## [MoO2(OH)2(H2O)](aq) + C2H6O2(aq) = [MoO2(C2H5O2)(OH)(H2O)](aq) + H2O, ligand, in any protonation state: ethylene glycol
r2SCAN-D4/SMD//B3LYP-D4 with 12 explicit outer waters results
remark: not checked against measurements, and ωB97M-V/SMD's mean absolute error on binding constants is 1.8 log units
logarithm of the equilibrium constant (log_10 K) at 25 °C: 6.1